Task: estimate the DFT-LDA result for Pt_Cu in AlCuCo [F-43m, #216] (on 1 of 8 sublattice sites).
Answer: mean density of states in a window of roughly ±0.4 eV centred on EF 1.122 states/eV per atom, net spin magnetisation per cell 0.004 Bohr magnetons and largest local spin magnetic moment μ_spin 0.004 Bohr magnetons

Q: What does r2SCAN meta-GGA give for a neutral Te interstitial in Pt5Se9Te [P3m1] (45-atom cell)?
A: The mean density of states in a window of roughly ±0.4 eV centred on EF is 0.248 states/eV per atom.

Q: What does optB86b-vdW give for Zr substituting for Cu in Ca2CuO3 [Immm] (20% Zr)?
A: The mean density of states in a window of roughly ±0.4 eV centred on EF is 0.252 states/eV per atom.

Task: estimate the MN12-L result for a neutral Si-on-Ru antisite in MgRuSi4 [Fmmm] (24-atom cell).
Answer: mean density of states in a window of roughly ±0.4 eV centred on EF 0.318 states/eV per atom

Q: What does DFT-LDA give for P substituting for Te (site 1 of 2) in Sc6As2Te3Se [P-1] (1 in 9)?
A: The mean density of states in a window of roughly ±0.4 eV centred on EF is 0.506 states/eV per atom.

Q: What does BLYP give for Pt substituting for Al in MoSi2-type Au2Al [I4/mmm] (1 in 9)?
A: The mean density of states in a window of roughly ±0.4 eV centred on EF is 0.285 states/eV per atom.

Task: estimate the HSE06 hybrid DFT result for Ba2Au4Ga3Sb [C222].
Answer: mean density of states in a window of roughly ±0.4 eV centred on EF 0.412 states/eV per atom

Q: What does BEEF-vdW give for a neutral Cu-on-Ag antisite (next to 2 Ag, 6 Cu and 4 Sn) in Ag2Cu3NiSn2 [Pm] (32-atom cell)?
A: The mean density of states in a window of roughly ±0.4 eV centred on EF is 0.360 states/eV per atom.

Task: estimate the DFT (PBEsol) result for La4SbSe2S [Fmmm, #69].
Answer: mean density of states in a window of roughly ±0.4 eV centred on EF 0.535 states/eV per atom and mixing enthalpy with respect to Pmmm La4SbSe3 and Pmmm La4SbS3 8.823 meV per atom

Q: What does r2SCAN+SOC give for Si_Ti^× (11-fold site) in Ti5Ge2Si [Fmmm, #69] (periodic cell with 32 atoms)?
A: The mean density of states in a window of roughly ±0.4 eV centred on EF is 0.903 states/eV per atom.

Q: What does DFT (PBEsol) give for P_N in AlTi4CN2 [P63/mmc, #194] (8.33% P substitution)?
A: The mean density of states in a window of roughly ±0.4 eV centred on EF is 0.405 states/eV per atom.

Q: What does vdW-DF2 give for Mn2CoNi12 [C2/m]?
A: The mean density of states in a window of roughly ±0.4 eV centred on EF is 1.532 states/eV per atom, the spin polarisation near the Fermi level is -39.68 %, the largest local spin magnetic moment μ_spin is 2.928 Bohr magnetons and the mixing enthalpy with respect to R-3m CoNi4 and R-3m MnNi4 is -12.14 meV per atom.

Task: estimate the r2SCAN meta-GGA result for Ge_Si in PtRuCaSi2 [I-4m2, #119] (on 1 of 10 sublattice sites).
Answer: mean density of states in a window of roughly ±0.4 eV centred on EF 0.319 states/eV per atom

Q: What does MS-B86bl give for vanadium incorporated on the molybdenum sublattice in Al5Mo [P6322, #182] (on 1 of 6 sublattice sites)?
A: The mean density of states in a window of roughly ±0.4 eV centred on EF is 0.218 states/eV per atom.

Task: estimate the HSE06 hybrid DFT result for I substituting for Te in Y2TeS [R3m] (1 in 13) (remark: doubtful: the average over energy may be far from the value at the Fermi level itself, and can even change the other way).
Answer: mean density of states in a window of roughly ±0.4 eV centred on EF 0.316 states/eV per atom

Q: What does DFT-LDA give for SnGa2In2Ag7 [Cmmm, #65]?
A: The mean density of states in a window of roughly ±0.4 eV centred on EF is 0.311 states/eV per atom.

Task: estimate the DFT-LDA result for AlZr5HfAs2 [Amm2, #38].
Answer: mean density of states in a window of roughly ±0.4 eV centred on EF 0.556 states/eV per atom

Q: What does DFT (PBEsol) give for ZrIrSn [Pnma]?
A: The mean density of states in a window of roughly ±0.4 eV centred on EF is 0.513 states/eV per atom.

Task: estimate the HSEsol result for SrMg2Rh [Cmcm].
Answer: mean density of states in a window of roughly ±0.4 eV centred on EF 0.411 states/eV per atom

Task: estimate the HSE06 hybrid DFT result for Zn_Sn in SnCoTi [Pnma, #62] (on 1 of 8 sublattice sites) (remark: doubtful: the average over energy may be far from the value at the Fermi level itself, and can even change the other way).
Answer: mean density of states in a window of roughly ±0.4 eV centred on EF 0.378 states/eV per atom

Task: estimate the DFT-LDA result for H_i^× in Cu6CaO8 [Fm-3m, #225] (periodic cell with 30 atoms).
Answer: mean density of states in a window of roughly ±0.4 eV centred on EF 0.453 states/eV per atom

Task: estimate the HSE12s result for V_Sr^× in Ga2Pt2YSr [C2/m, #12] (periodic cell with 24 atoms).
Answer: mean density of states in a window of roughly ±0.4 eV centred on EF 0.517 states/eV per atom

Task: estimate the r2SCAN meta-GGA result for As_Bi in BiIn2Pt9 [P4/mmm, #123] (on 1 of 4 sublattice sites).
Answer: mean density of states in a window of roughly ±0.4 eV centred on EF 0.480 states/eV per atom

Task: estimate the LDA+SOC result for C15 TiCo2 [Fd-3m].
Answer: mean density of states in a window of roughly ±0.4 eV centred on EF 1.425 states/eV per atom